First-principles data

crystal	system	theory	remark	result
amorphous ternary oxide containing indium and zinc in a mole ratio of 5 to 1	In atom (with a share of the trapped electrons; neighbours O at 2.12, 2.15 and 2.18 Å; nearest metal Zn at 2.76 Å; 1.23 Å from the defect) at an O vacancy (charge 0; the missing O was bonded to 2 In and 1 Zn; nearest metals In at 1.2 Å, In at 2.1 Å, Zn at 2.2 Å, Zn at 3.1 Å and In at 3.4 Å)	LAK on r²SCAN geometries	such values missed their lab check, which had only other elements; a learned potential made the glass	C_Q(¹¹⁵In) 203 MHz; electric field gradient asymmetry parameter 0.10
non-crystalline In–Ga–Zn oxide with [In]:[Ga]:[Zn] = 3:2:1	In atom (neighbours O at 2.04, 2.13, 2.22, 2.43 and 2.60 Å; H at 1.79 Å; nearest metal Ga at 3.14 Å; 1.79 Å from the defect) at interstitial H (charge -1; as H on metal; nearest metals In at 1.8 Å, Ga at 1.9 Å, Ga at 2.3 Å, In at 2.6 Å and Ga at 3.7 Å)	HSE06 on r²SCAN geometries	such values missed their lab check, which had only other elements; a learned potential made the glass; usually not the lowest form at this charge; includes a lasting rearrangement of the glass	C_Q(¹¹⁵In) -383 MHz; electric field gradient asymmetry parameter 0.51
amorphous ternary oxide containing indium and gallium in a mole ratio of 2 to 1	In atom (bonded to 5 O at 2.08 to 2.29 Å), quenched, defect-free, sample ID 7	LAK on r²SCAN geometries	such values missed their lab check, which had only other elements; a learned potential made the glass	C_Q(¹¹⁵In) 247 MHz
amorphous In-Zn oxide (In:Zn = 2:1)	In atom (bonded to 5 O; 2.19 Å from the defect) at an O vacancy (charge +2; the missing O was bonded to 2 In and 2 Zn; nearest metals Zn at 2.0 Å, In at 2.2 Å, Zn at 2.3 Å, In at 2.4 Å and In at 3.6 Å)	r²SCAN	such values missed their lab check, which had only other elements; a learned potential made the glass; includes a lasting rearrangement of the glass	C_Q(¹¹⁵In) 154 MHz; electric field gradient asymmetry parameter 0.81
amorphous ternary oxide containing indium and gallium in a mole ratio of 1 to 1	In atom (bonded to 5 O; to 6 O without the defect; 3.91 Å from the defect) at interstitial H (charge +1; as a hydroxyl; nearest metals In at 2.5 Å, In at 2.6 Å, In at 2.7 Å, Ga at 2.8 Å and Ga at 2.8 Å)	r²SCAN	such values missed their lab check, which had only other elements; a learned potential made the glass; includes a lasting rearrangement of the glass	C_Q(¹¹⁵In) 313 MHz; electric field gradient asymmetry parameter 0.40
non-crystalline In–Ga–Zn oxide with [In]:[Ga]:[Zn] = 3:1:1	In atom (bonded to 6 O at 2.13 to 2.24 Å), quenched, defect-free, sample ID 6	LAK on r²SCAN geometries	such values missed their lab check, which had only other elements; a learned potential made the glass	C_Q(¹¹⁵In) 143 MHz